beta-cristobalite-type GeO2 (space group I-42d, no. 122) by r2SCAN meta-GGA => C33 53.01 GPa, C44 19.15 GPa, Poisson's ratio νH in the Hill approximation 0.225, aggregate compressional wave velocity VP 3.841 km s⁻¹, speed of sound (shear waves, polycrystal) 2.289 km s⁻¹, θD from elastic constants 299.2 K; vs experiment: GeO2 (amorphous): longitudinal speed of sound = 3.61 km/s (290 K); GeO2 (amorphous, vitreous): Poisson's ratio = 0.19 (77 K); GeO2 (rutile, P42/mnm): transverse speed of sound = 4.9 km/s (298 K); GeO2 (tetragonal, P42/mnm): Debye temperature = 870 K
Sc2Y2GaN5 (space group R-3m) by PBEsol0 => C33 420.2 GPa, C44 112.7 GPa, Poisson's ratio νH in the Hill approximation 0.276, aggregate compressional wave velocity VP 7.882 km s⁻¹, speed of sound (shear waves, polycrystal) 4.386 km s⁻¹, θD from elastic constants 636.8 K
Ca2SSe (space group I-42d, no. 122) by r2SCAN meta-GGA => C33 41.06 GPa, C44 12.20 GPa, Poisson's ratio νH in the Hill approximation 0.418, aggregate compressional wave velocity VP 4.447 km s⁻¹, speed of sound (shear waves, polycrystal) 1.672 km s⁻¹, θD from elastic constants 175.7 K
Au2Ti2C (space group R-3m, no. 166) by GGA-PBEsol => C33 287.6 GPa, C44 66.76 GPa, Poisson's ratio νH in the Hill approximation 0.325, aggregate compressional wave velocity VP 4.699 km s⁻¹, speed of sound (shear waves, polycrystal) 2.393 km s⁻¹, θD from elastic constants 329.1 K
BiInKH (space group P3m1, no. 156) by GGA-PBEsol => C33 18.44 GPa, C44 11.76 GPa, Poisson's ratio νH in the Hill approximation 0.241, aggregate compressional wave velocity VP 2.628 km s⁻¹, speed of sound (shear waves, polycrystal) 1.535 km s⁻¹, θD from elastic constants 166.5 K
Zr6C (space group P-31m, no. 162) by HISS => C33 215.3 GPa, C44 68.72 GPa, Poisson's ratio νH in the Hill approximation 0.238, aggregate compressional wave velocity VP 5.759 km s⁻¹, speed of sound (shear waves, polycrystal) 3.379 km s⁻¹, θD from elastic constants 402.2 K
Ba2PdTe (space group R-3m) by HSE06 hybrid DFT => C33 45.12 GPa, C44 19.82 GPa, Poisson's ratio νH in the Hill approximation 0.271, aggregate compressional wave velocity VP 3.014 km s⁻¹, speed of sound (shear waves, polycrystal) 1.690 km s⁻¹, θD from elastic constants 164.4 K
Na5PO4Te (space group P4/nmm) by GGA-PBEsol => C33 43.16 GPa, C44 19.41 GPa, Poisson's ratio νH in the Hill approximation 0.292, aggregate compressional wave velocity VP 4.569 km s⁻¹, speed of sound (shear waves, polycrystal) 2.475 km s⁻¹, θD from elastic constants 308.6 K
Ir2Nb (space group P6/mmm, no. 191) by GGA-PBEsol (remark: doubtful) => C33 480.1 GPa
In2ZnTi3 (space group P4/mmm, no. 123) by GGA-PBEsol => C33 154.3 GPa, C44 91.23 GPa, Poisson's ratio νH in the Hill approximation 0.284, aggregate compressional wave velocity VP 5.191 km s⁻¹, speed of sound (shear waves, polycrystal) 2.852 km s⁻¹, θD from elastic constants 366.5 K
Ti2Ta5W (space group P-4m2, no. 115) by GGA-PBEsol => C33 293.4 GPa, C44 47.33 GPa, Poisson's ratio νH in the Hill approximation 0.368, aggregate compressional wave velocity VP 4.410 km s⁻¹, speed of sound (shear waves, polycrystal) 2.017 km s⁻¹, θD from elastic constants 261.7 K
MoHf4 (space group R-3m, no. 166) by r2SCAN meta-GGA => C33 244.8 GPa, C44 43.05 GPa, Poisson's ratio νH in the Hill approximation 0.318, aggregate compressional wave velocity VP 3.877 km s⁻¹, speed of sound (shear waves, polycrystal) 2.005 km s⁻¹, θD from elastic constants 243.8 K
Hf2TiS2Se4 (space group P3m1, no. 156), external pressure of 0.5 GPa by r2SCAN+rVV10 => C33 45.63 GPa, C44 13.50 GPa, Poisson's ratio νH in the Hill approximation 0.223
Al8Cu (space group I4/mmm, no. 139) by r2SCAN meta-GGA => C33 167.6 GPa, C44 56.09 GPa, Poisson's ratio νH in the Hill approximation 0.272, aggregate compressional wave velocity VP 7.115 km s⁻¹, speed of sound (shear waves, polycrystal) 3.984 km s⁻¹, θD from elastic constants 531.1 K
Au2TeBr6 (space group R-3) by vdW-DF-cx => C33 32.35 GPa, C44 8.67 GPa, Poisson's ratio νH in the Hill approximation 0.398
CoLiNa2H6 (space group P-3m1, no. 164) by GGA-PBEsol => C33 70.08 GPa, C44 7.40 GPa, Poisson's ratio νH in the Hill approximation 0.198, aggregate compressional wave velocity VP 4.762 km s⁻¹, speed of sound (shear waves, polycrystal) 2.922 km s⁻¹, θD from elastic constants 441.0 K
Au7Mo (space group P-6m2, no. 187) by r2SCAN meta-GGA => C33 258.0 GPa, C44 36.43 GPa, Poisson's ratio νH in the Hill approximation 0.403, aggregate compressional wave velocity VP 3.453 km s⁻¹, speed of sound (shear waves, polycrystal) 1.390 km s⁻¹, θD from elastic constants 181.2 K
In4TlI5 (space group R-3m, no. 166) by GGA-PBEsol => C33 21.60 GPa, C44 15.53 GPa, Poisson's ratio νH in the Hill approximation 0.321, aggregate compressional wave velocity VP 2.257 km s⁻¹, speed of sound (shear waves, polycrystal) 1.158 km s⁻¹, θD from elastic constants 113.2 K
Sc4Sb2PSe (space group P4/mmm, no. 123) by GGA-PBEsol => C33 193.4 GPa, C44 33.70 GPa, Poisson's ratio νH in the Hill approximation 0.254, aggregate compressional wave velocity VP 5.387 km s⁻¹, speed of sound (shear waves, polycrystal) 3.094 km s⁻¹, θD from elastic constants 366.5 K
KHF2 (space group P63/mmc, no. 194) by GGA-PBEsol (remark: doubtful: two programs disagree under PBEsol) => C33 47.27 GPa, Poisson's ratio νH in the Hill approximation 0.391, speed of sound (shear waves, polycrystal) 1.685 km s⁻¹, θD from elastic constants 220.6 K
Ga2NbTa2 (space group P4/mbm, no. 127) by HSE06 hybrid DFT => C33 293.6 GPa, C44 149.3 GPa, Poisson's ratio νH in the Hill approximation 0.254, aggregate compressional wave velocity VP 5.408 km s⁻¹, speed of sound (shear waves, polycrystal) 3.107 km s⁻¹, θD from elastic constants 403.4 K
PdHgF6 (space group R-3) by r2SCAN meta-GGA => C33 57.50 GPa, C44 22.84 GPa, Poisson's ratio νH in the Hill approximation 0.352, aggregate compressional wave velocity VP 2.887 km s⁻¹, speed of sound (shear waves, polycrystal) 1.379 km s⁻¹, θD from elastic constants 192.4 K
CSi7 (space group P-4m2) by GGA-PBEsol => C33 183.2 GPa, C44 80.62 GPa, Poisson's ratio νH in the Hill approximation 0.246, Vickers hardness predicted by an empirical model 9.948 GPa, aggregate compressional wave velocity VP 8.834 km s⁻¹, speed of sound (shear waves, polycrystal) 5.124 km s⁻¹
TaVCTe2 (space group P3m1, no. 156) by HSE06+D3(BJ) => C33 132.1 GPa, C44 64.61 GPa, Poisson's ratio νH in the Hill approximation 0.173